According to LDA, trigonal ordered Sn0.25Si0.75 (P3m1) (using the GeSi3 cell parameters) has a density of electronic states g(E) within roughly 0.2 eV on either side of the Fermi level of 0.091 states/eV per atom.
At the PBE level, wurtzite magnesium telluride (P63mc) ((0001) biaxial strain, ε∥ = +1%, ε⊥ = 0) shows an average nearest-neighbor distance of 2.837 angstrom, a shortest Mg–X distance (X in the first shell) of 2.837 angstrom and a longest Mg bond length in the first coordination shell of 2.838 angstrom.
According to r2SCAN+rVV10, orthorhombic gallium aluminum antimonide GaAl2Sb3 (Imm2) has a computed direct band gap of 1.386 eV.
At the LDA level, an atomically thin sheet of zirconium tin selenide ZrSnSe4 (+4.8% in-plane uniaxial strain perpendicular to the shortest lattice vector, other dimensions fixed) shows a density of electronic states g(E) within roughly 0.2 eV on either side of the Fermi level of 0.189 states/eV per atom, a strain energy of 14.56 meV per atom and an in-plane uniaxial stress (+ tensile, − compressive) of 2.424 N/m.